Ti<sub>2</sub>Au<sub>2</sub>AlTl (P-4m2) | MS0 | energy of mixing from TiAuAl and TiAuTl in the F-43m structure -6.505 meV/atom